Calculated properties

crystal; space group; case; theory; remark; result
Hf3Ru2Ir; P4/mmm; neutral Hf vacancy (next to 8 Ru), 24-atom cell; r2SCAN; -; D(E) averaged from about 0.4 eV below to about 0.4 eV above EF 0.269 states/eV per atom
AgAsGa2S2; No. 22; -; PBEsol; -; "lattice constant a 5.472 Å; cell parameter along the b axis 5.470 Å; cell length c 17.34 Å; calculated density 4.945 g/cm3; mean nearest-neighbour (NN) spacing 2.376 Å; mean interatomic distance between sulfur and its 4 nearest neighbouring atoms 2.418 Å"
Cd2HgS3; No. 1; In_Hg center, 1-in-6 replacement; HSE06; -; "theoretical largest spacing between adjacent energy levels near the Fermi level 1.389 eV; theoretical gap between the highest occupied and lowest unoccupied levels 0.000 eV"
Au2Cu; No. 139; -; r2SCAN; -; "lattice constant a 2.838 Å; cell length c 11.59 Å; calculated density 16.27 g/cm3; mean nearest-neighbour (NN) spacing 2.689 Å; minimum distance between any two atoms 2.689 Å"
CN2Rb2; No. 12; Si_C center, 1-in-7 replacement; r2SCAN+rVV10; -; "theoretical largest spacing between adjacent energy levels near the Fermi level 2.063 eV; theoretical gap between the highest occupied and lowest unoccupied levels 2.063 eV"
MgSbZr; No. 129; (001) surface, t_film = 14.7 Å; r2SCAN+rVV10; -; D(E) averaged from about 0.2 eV below to about 0.2 eV above EF 0.327 states/eV per atom
SrLaRu2Si2; P4mm; neutral Ru-on-La antisite, 24-atom cell; BEEF-vdW; -; D(E) averaged from about 0.4 eV below to about 0.4 eV above EF 0.746 states/eV per atom
RuAl2; I4/mmm; Na substituting for Ru, 1 in 9; SOGGA; -; substitutional energy 4.22 eV
CuO6SrTe; No. 149; O_i^{0} center, 27 atoms/cell; HISS; -; "total spin magnetic moment of the cell 3 μ_B; maximum site-projected spin moment 1.151 μ_B"
Ba3Ge2Mg; No. 72; -; HSE06; -; theoretical E_gap 0.47 eV
CdZnSSe; Pmn21; Cl substituting for Se, 1 in 8; r2SCAN; -; substitutional energy 1.10 eV
CsRb3Sn2Zn2; No. 6; Al_Zn center, 1-in-8 replacement; MACE-MPA-0 (machine-learned potential); doubtful: it relaxed to a cell whose proportions differ from the given one's by over 8%; substitutional energy 0.28 eV
FeV2W; No. 225; (110) surface, t_film = 4.2 Å; HSE06; -; theoretical E_gap 0.00 eV
CuIrZr; No. 63; (100) surface, t_film = 8.4 Å; PBEsol; -; D(E) averaged from about 0.2 eV below to about 0.2 eV above EF 0.656 states/eV per atom
In2AuCoSb2; R-3m; (11-20) surface, 4.4 Å film; PBEsol+DMFT; -; "largest screened d-shell local moment in the paramagnetic phase 0.273 μ_B; largest instantaneous d-electron local moment 1.432 μ_B; m*/m_band 1.260"
TaRhSi; Pnma; (001) surface, 10.9 Å film; r2SCAN+D3(BJ); -; surface energy per unit area 3.53 J/m2